{"compound": "S5Y6", "space_group": "C2/m", "method": "r²SCAN", "rms Fermi velocity [×10⁶ m/s]": 0.40, "electron–phonon coupling-weighted log-average phonon energy ħω_log [meV]": 17, "ħω̄_2 [meV]": 21, "λ⟨(ħω)²⟩ [meV²]": 160, "energy below which phonons contribute 50% of the EPC constant λ [meV]": 15, "highest phonon energy ħω_max [meV]": 39}